DFT results

With DFT (LDA), we obtain for a sheet of VPt₂SSe₅ in Cm, #8 (number of layers: 2) a net moment of 0.11 μB/atom.

Calculations on VS₂ in Cmcm, #63 with HSE06+D3(BJ) yield a net moment of 0.33 μB/atom.

With BEEF-vdW, we obtain for the (001) HfFeGe surface in I4/mmm, #139 (film 19.7 angstroms in thickness) a net moment of 0.66 μB/atom.

Calculations on PtZn4Co4 in Cm with DFT (PBEsol) yield a net moment of 0.57 μB/atom.